DFT results

compound & space group & system & functional & remark & result \\
\hline
reaction H2* + Br* → HBr* + H* on Si/Ti-terminated C54-TiSi2(131) (axes a < b < c) & - & - & optB88-vdW//rev-vdW-DF2 & the same calculation in rev-vdW-DF2 missed its lab check; DFT didn't follow the whole path; the top lies below the separated reactants or products & activation barrier with respect to the separately adsorbed reactants 1.74 eV \\
tetragonal (P42/nmc) HfO2 with Mo on 6.25% of the cation sites and compensating vacancies on 3.12% of the cation sites & - & stress-free, one quasi-random Hf29Mo2O64 cell & r2SCAN+rVV10 & not checked against measurements; the tetragonal cell is distorted, and is tetragonal only on average & smallest pseudocubic lattice constant 5.044 Å; length of the middle pseudocubic axis 5.067 Å; longest pseudocubic axis 5.198 Å \\
OH-terminated α-cristobalite SiO2(101), 4.9 single SiOH/nm² & - & reaction O-SiH2(NEt2)* + NH3 → O-SiH2(NH2)* + HNEt2 (co-reactant's ligand exchange; following O-H* + SiH2(NEt2)2 → O-SiH2(NEt2)* + HNEt2; the grafted Si is bonded to one O of the surface), 1.63 nm² surface cell & HSE06-D3(BJ)//r2SCAN+rVV10 & not checked against measurements & adsorption energy before reaction (negative if bound) -0.55 eV; energy of the separated products relative to the separated reactants 0.08 eV; ΔE_rxn from the separated reactants to the separated products, at the most favourable site found -0.01 eV; reaction energy ΔE, separated reactants → adsorbed products (before desorption) -0.43 eV; energy cost of desorbing the gaseous product from the surface 0.51 eV \\
formation of the SiF2(OH)⁺/OH⁻ ion pair in electron collisions with free SiF2(OH)2 molecules & - & - & B2GP-PLYP-D3(BJ)//ωB97X-D3(BJ) & not checked against measurements & Eth (thermochemical, 0 K) 12.33 eV \\
wurtzite aluminium nitride & P63mc & missing aluminum atom (v_Al), charge 0, spin 3/2, about C3v symmetry, nucleus: Al with 4 N at 1.89 to 1.91 Å, 5.94 Å from the atom with the most spin & PBEsol on HSE06 geometries & the isotropic part lacks core polarization & ²⁷Al isotropic hyperfine coupling constant 1.66 MHz; ²⁷Al anisotropic hyperfine constant b (A∥ = a + 2b) 0.17 MHz \\
clean Ru(0001) surface & - & reaction Hf(OtBu)4 → Hf(OtBu)3* + OtBu* (Hf(OtBu)4 = tetrakis(tert-butoxo)hafnium) at a full inhibitor layer of butanethiol (bound by BuSH → C4H9S* + ½ H2; 5.7 per nm²), less one molecule per cell,, 1.57 nm² supercell & optB88-vdW//r2SCAN+rVV10 & not checked against measurements; from a constrained structure, not a true saddle; the inhibitors move aside, over an unknown barrier & apparent barrier (transition state vs. separated reactants) 5.47 eV; activation energy from the adsorbed state 6.62 eV; ΔE‡ shift of the TS level by the inhibitor (inhibited − uninhibited, best site on each) 7.40 eV \\
non-crystalline In-Zn oxide of metal composition In:Zn = 1:2 & - & O atom (bonded to 2 In and 2 Zn; 2.44 Å from the defect) at interstitial H (charge -1; as H on metal; nearest metals Zn at 1.5 Å, In at 2.2 Å, Zn at 2.5 Å, In at 2.6 Å and Zn at 2.8 Å) & r²SCAN & such values missed their lab check; a learned potential made the glass; usually not the lowest form at this charge; includes a lasting rearrangement of the glass & ¹⁷O NMR quadrupolar coupling parameter C_Q -2.56 MHz; electric-field-gradient (EFG) asymmetry η 0.88 \\
non-crystalline In-Ga oxide of metal composition In:Ga = 3:1 & - & Ga atom (bonded to 4 O; to 5 O without the defect; 2.39 Å from the defect) at an O vacancy (charge +2; the missing O was bonded to 2 In and 2 Ga; nearest metals In at 2.2 Å, Ga at 2.4 Å, In at 2.5 Å, Ga at 2.6 Å and Ga at 3.4 Å) & LAK on r2SCAN geometries & such values missed their lab check; a learned potential made the glass; includes a lasting rearrangement of the glass & ⁷¹Ga QCC (C_Q) 34.2 MHz \\
α-aluminum(III) oxide & - & rhenium substituting for aluminum (Re_Al), at the chemical-potential limit giving the lowest formation energy, Δμ(Re) = 0 eV, Δμ(Al) = -4.57 eV (elemental references) & r2SCAN with HSE06 band edges & not checked against measurements & defect formation energy at the valence band maximum (q = +2) -3.43 eV; defect formation energy at the valence band maximum (q = +1) -1.36 eV; defect formation energy at the valence band maximum (q = 0) 3.45 eV; defect formation energy at the valence band maximum (q = -1) 9.55 eV; defect formation energy at the valence band maximum (q = -2) 16.74 eV; formation energy (EF = Eg/2) 2.70 eV \\
reactant-side complex (gas-phase insertion, NbCl5 + SiF2 → Nb(SiClF2)Cl4) & - & singlet state & ωB97M-V//ωB97X-D3(BJ) & not checked against measurements & enthalpy relative to the separated reactants at 298 K -36.8 kJ/mol \\
gas-phase dissociative ionization e⁻ + SiHMe(OEt)2 → SiHMe(OEt)⁺ + OEt + 2 e⁻ & - & - & PBE0-D3(BJ)//ωB97X-D3(BJ) & not checked against measurements; a structure keeps a stray imaginary mode & Eth (thermochemical, 0 K) 11.19 eV \\
neutral aqueous hydrolysis of Sc(OH)2(H2O)–NHSc(OH)2(H2O) (a cluster mimicking ScN) at the Sc–N bond & - & hydrolysis in pure H₂O, 3 explicit waters in addition to the reactants & r2SCAN-D4/SMD//B3LYP-D4 & this method missed its lab check; the change with temperature is unreliable; the metal has fewer neighbors than in many solids, so may react far more easily than its film; the metal may hold too few waters; ωB97M-V's barriers on metals are below measured ones; forms with a further bridge, which can be much lower, were left out & log10(k_Eyring/s⁻¹) per bond at 80 °C in pure water 6.0; log10(k_Eyring/s⁻¹) per bond at 160 °C in pure water 7.0 \\